First-principles data

r2SCAN+U run on VMg3O4 in P2/c, No. 13 finished: calculated band gap = 2.7 eV
r2SCAN+rVV10 run on Sn2Al2O5 in P2/c, No. 13 finished: volume = 13 Å³/atom
r2SCAN+rVV10 run on half-Heusler LuPtSb in F-43m finished: shear modulus = 58 GPa, Young's modulus = 150 GPa
r2SCAN meta-GGA run on LiMnP in R-3m finished: formation energy = -0.7 eV/atom
r2SCAN+rVV10 run on Ga2Cu3P4 in R3m, No. 160 finished: formation energy = -0.2 eV/atom
r2SCAN meta-GGA run on TiMnSn4 in P6222 finished: shear modulus = 34 GPa, Young's modulus = 88 GPa
r2SCAN+rVV10 run on In4As2Se3 in Cc finished: formation energy = -0.5 eV/atom
r2SCAN meta-GGA run on AuSrAs in P63/mmc, No. 194 finished: density = 8.03 g/cm³, energy above competing phases = -118 meV/atom, cohesive energy = 3.76 eV/atom, states at Fermi level = 0.03 per eV per atom
r2SCAN+U run on Ti3GaO6 in Pna21, No. 33 finished: calculated band gap = 1.3 eV
r2SCAN meta-GGA run on Tc4Sr3O12 in Im-3m, No. 229, element: Na finished: mean binding energy of Na in the voids = 2.95 eV, mean voltage on filling with Na = 2.95 V, swelling on filling with Na = 1.3 %
r2SCAN+rVV10 run on Cr2Mo2Te5 in P-1 finished: volume = 25 Å³/atom
r2SCAN meta-GGA run on MoLa2O6 in P-6, No. 174, no spin finished: density = 5.82 g/cm³, cohesive energy = 6.35 eV/atom
HSE06 hybrid DFT run on CrVSiO5 in C2/c (remark: the magnetic order is undecided) finished: magnetic moment = 0.0 μB/atom
r2SCAN meta-GGA run on IrMgBa2O6 in P-3m1, No. 164 finished: formation energy = -2.3 eV/atom
r2SCAN+rVV10 run on MoBiO3 in P-1, No. 2 finished: density = 7.85 g/cm³, energy above competing phases = 61 meV/atom, cohesive energy = 5.14 eV/atom, states at Fermi level = 0.27 per eV per atom
r2SCAN meta-GGA run on Li2Ca3LaNi2N4 in P-4 finished: formation energy = -0.8 eV/atom
r2SCAN+U run on Fr2NiFeO4 in P21/m finished: shear modulus = 28 GPa, Young's modulus = 73 GPa
r2SCAN meta-GGA run on Ir4B in Pmmn, No. 59 finished: formation energy = -0.1 eV/atom
r2SCAN meta-GGA run on La2In3N5 in Cmc21 finished: volume = 17 Å³/atom
r2SCAN+rVV10 run on Mg4Si2O8NH3 in Cm, No. 8 finished: shear modulus = 27 GPa, Young's modulus = 72 GPa
r2SCAN meta-GGA run on TiLa3LiO7 in P21, No. 4 finished: density = 6.21 g/cm³, energy above competing phases = 15 meV/atom, cohesive energy = 6.63 eV/atom
r2SCAN meta-GGA run on Mn3Mo2Si in P63/mmc, No. 194 finished: magnetic moment = 0.0 μB/atom
r2SCAN meta-GGA run on Mo9Ge in P2/m finished: density = 10.05 g/cm³, energy above competing phases = 50 meV/atom, cohesive energy = 5.47 eV/atom, states at Fermi level = 0.45 per eV per atom
r2SCAN meta-GGA run on Mn7W2N9 in P21 finished: calculated least direct gap = 0.45 eV
r2SCAN+U run on MnY3O6 in P2/c, No. 13 finished: energy above competing phases = 53 meV/atom
r2SCAN+rVV10 run on SnPb2SrTeSe3 in Pmmm, No. 47 finished: density = 6.74 g/cm³, energy above competing phases = 62 meV/atom, cohesive energy = 3.72 eV/atom, states at Fermi level = 0.00 per eV per atom
r2SCAN meta-GGA run on Zr2SbON3 in P-3m1, No. 164 finished: calculated band gap = 2.2 eV
r2SCAN meta-GGA run on MnHf8B18 in R-3m, No. 166 finished: volume = 10 Å³/atom
r2SCAN+U run on FeO in C2/c finished: shear modulus = 52 GPa, Young's modulus = 139 GPa [expt.: FeO (wüstite, Fm-3m): shear modulus = 47 GPa (298 K, polycrystalline average)]
r2SCAN meta-GGA run on ZnO in P6222, No. 180 finished: formation energy = -1.5 eV/atom [expt.: ZnO (zincite, P63mc): formation enthalpy = -348 kJ/mol (298 K)]
r2SCAN meta-GGA run on LaCo4Ru in Cmmm, (131) surface finished: surface energy = 1.8 J/m2
r2SCANh run on MgScHfTiO6 in R3 finished: magnetic moment = 0.0 μB/atom